Computed values

r2SCAN+U run on MgV2O4 [P1] finished: effective hole mass along a direction tilted 5° from the normal to the b–c plane = 5.4 m0, hole mass m_h at 5° off the b-axis = 10 m0